Computed values

GeAs2S (Pmn21)
functional: r²SCAN+rVV10
magnetization M: 0.00 μ_B/atom

orthorhombic BaSc$_{4}$O$_{6}$ (No. 63)
functional: DFT-r2SCAN
volume: 12.6 Å^3/atom